First-principles data

hexagonal WCdN₂ (P6₃/mmc)
functional: GGA-PBEsol
bulk modulus: 208 GPa

Nb2Mo5 (I4/mmm)
functional: r²SCAN
bulk modulus: 244 GPa